Calculations on a sheet of FeS (ε_yy = +1.5%, other strain components zero, y in-plane and ⊥ shortest lattice vector) with r2SCAN yield a near-Fermi-level density of states (DOS, window half-width ≈ 0.2 eV) of 0.432 states/eV per atom.
Calculations on HfZrNi2Si4 [Pm] (+1.5% biaxial strain in the (001) plane, other dimensions held) with PBE yield a calculated bandgap energy of 0.0 eV.
Calculations on AlB2N3 [P63mc] (+1% biaxial strain in the (0001) plane, other dimensions held) with LDA (remark: without LO-TO splitting) yield a highest phonon wavenumber at q = 0 (without LO–TO splitting) of 1243 cm^-1.
Calculations on Mn2PCl [P3m1, No. 156] (FM state) with TPSS yield a near-Fermi-level density of states (DOS, window half-width ≈ 0.2 eV) of 0.497 states/eV per atom, a Fermi-surface average of v_F of 2.641 10⁵ m/s, a spin polarization near the Fermi level of -46.72 % and a max. atomic spin moment m_s of 3.607 μ_B.
Calculations on B1 MgS (under biaxial strain of -1% in the (001) plane) with WC yield an effective mass of electrons of 0.35 m₀.
With PBEsol, we obtain for a sheet of Mn2SeTe an average nearest-neighbor distance of 2.399 Å, a thickness between the outermost atoms of 3.299 Å, a length of lattice vector a of 3.594 Å and a mean distance between the manganese site and the 8 closest atoms of 2.491 Å.
Calculations on WMo3S6Se2 [Pm, No. 6] ([010] axis strained uniaxially by +0.5%) with PBE+D3(BJ) yield a m_h* (harmonic average over directions) of 0.741 m₀, an E_strain of 0.246 meV/atom and a uniaxial stress σ (positive in tension) of 1.032 GPa.
With PBE+D3(BJ), we obtain for In2Ga2S3Se [Pm, No. 6] (remark: doubtful) a m_h* (harmonic average over directions) of 0.534 m₀.
Calculations on ZrNbN2 [P4/mmm] with RPBE yield a volume of 12 A^3/atom.
Calculations on inverse spinel MgGa2O4 [Imma] with PBEsol+D3 (remark: doubtful: it includes the strain energy of another functional's geometry) yield a ΔE_f of -2.3 eV atom⁻¹.
Calculations on In2Ga2P3Sb [Amm2, No. 38] (shear strain of +4.5% between the [001] and [010] directions) with HSE06 (remark: doubtful: the step to a band edge, which was taken from another method's bands, may not hold here) yield a calculated bandgap energy of 0.0 eV.
With EAM (force field), we obtain for CoPtNi2 [R-3m, No. 166] (remark: without LO-TO splitting) a highest phonon wavenumber at q = 0 (without LO–TO splitting) of 298 cm^-1.
With r2SCAN+rVV10, we obtain for ZrHfN2 [P-6m2, No. 187] (in the ZrTiN2 lattice) a near-Fermi-level density of states (DOS, window half-width ≈ 0.2 eV) of 0.220 states/eV per atom.
Calculations on SnGe3 [P3m1, No. 156] ([0001] axis strained uniaxially by +1.2%) with PET-OMAD-S (machine-learned potential) yield a volume of 26 A^3/atom.
With PET-OMat-S (machine-learned potential), we obtain for ilmenite ZnSnO3 (under biaxial strain of +3% in the (0001) plane) an E_strain of 20.56 meV/atom and an average in-plane normal stress (+ tensile, − compressive) of 9.008 GPa.
With PBEsol, we obtain for AlCu [P-6m2, No. 187] ([1-100] axis strained uniaxially by +1%) a mean transverse normal strain of -0.352 %.
Calculations on GeBi2Sb2I2 [R-3m] (-1.6% biaxial strain in the (0001) plane) with rev-vdW-DF2 yield a calculated bandgap energy of 0.3 eV.
With LDA, we obtain for a sheet of BiSbSe3 (-1.2% equibiaxial in-plane strain) an E_strain of 2.556 meV/atom and an average in-plane stress (tensile positive) of -1.207 N/m.
Calculations on a sheet of HfSnSe4 with PBEsol yield a work function Φ of 5.8 eV.
With SevenNet-l3i5+D3(BJ) (machine-learned potential), we obtain for La2ScAlO6 [R-3, No. 148] (under biaxial strain of +0.8% in the (0001) plane) a volume of 12 A^3/atom.
Calculations on rhombohedral double perovskite Ba2LaIrO6 (under biaxial strain of +2.4% in the (0001) plane) with HSE06 yield a total magnetic moment per atom of 0.2 μ_B/atom.
With rev-vdW-DF2, we obtain for Pb2ZrSnO6 [R3m, No. 160] (at 5 GPa) a calculated smallest direct gap of 3.017 eV.
Calculations on InScN2 [P3m1, No. 156] (at 3 GPa) with GW (G0W0@PBE) yield a calculated bandgap energy of 2.2 eV.
With HSE06, we obtain for HfSi2O6 [C222, No. 21] (at 3 GPa) a calculated smallest direct gap of 6.967 eV.